Calculated properties

B2AsP (space group P-42c) by DFT-HSE06 -> formation energy -0.29 eV atom⁻¹
TiTaCoNi (space group F-43m) by DFT-r2SCAN -> formation energy -0.23 eV atom⁻¹
Y2ScC2 (space group P-3m1) by r²SCAN+D4 -> formation energy -0.45 eV atom⁻¹
GaMoF6 (space group R-3) by r²SCAN+U+rVV10 -> formation energy -2.86 eV atom⁻¹
NiCu3Zn2 (space group Pmmm) by DFT-r2SCAN -> formation energy -0.12 eV atom⁻¹
LiBeN (space group P4/nmm) by r²SCAN+rVV10 -> formation energy -1.00 eV atom⁻¹
LaAgCd10 (space group I41/amd) by DFT-r2SCAN -> formation energy -0.18 eV atom⁻¹
Th3Si2Se (space group Immm) by DFT-r2SCAN -> formation energy -1.16 eV atom⁻¹
ScHfCAs (space group P63mc) by r²SCAN+rVV10 -> formation energy -1.11 eV atom⁻¹
Nd2Zr3O9 (space group P-1) by DFT-r2SCAN -> formation energy -3.73 eV atom⁻¹
CuGa4As3Se2 (space group I-4m2) by DFT-HSE06 -> formation energy -0.52 eV atom⁻¹
Li2Rh3Al5 (space group I4/m) by DFT-PBEsol -> formation energy -0.77 eV atom⁻¹
PbCuGe2O6 (space group P21/c) by r²SCAN+U -> formation energy -1.58 eV atom⁻¹
LuCuAl4 (space group I4/mmm) by DFT-r2SCAN -> formation energy -0.37 eV atom⁻¹
Ti2NbB6 (space group P6/mmm) by DFT-r2SCAN -> formation energy -1.02 eV atom⁻¹
Li3Cu12Si4 (space group I-43d) by DFT-r2SCAN -> formation energy -0.14 eV atom⁻¹
Tl2AgInSb2Te2Se4 (space group P-3m1) by DFT-r2SCAN -> formation energy -0.37 eV atom⁻¹
InGa3N4 (space group Pmn21) by DFT-HSE06 -> formation energy -0.38 eV atom⁻¹
HfB12 (space group Fm-3m) by DFT-r2SCAN -> formation energy -0.20 eV atom⁻¹
zinc-blende RuC by DFT-PBEsol -> formation energy 0.45 eV atom⁻¹
Cu4ZnSn (space group F-43m) by DFT-r2SCAN -> formation energy 0.03 eV atom⁻¹
Al4Si2C5 (space group R-3m) by DFT-r2SCAN -> formation energy -0.18 eV atom⁻¹
Tl2PbO2 (space group R-3m) by DFT-r2SCAN -> formation energy -0.79 eV atom⁻¹
Cu2O(SeO3) (space group P21/c) by r²SCAN+U -> formation energy -0.87 eV atom⁻¹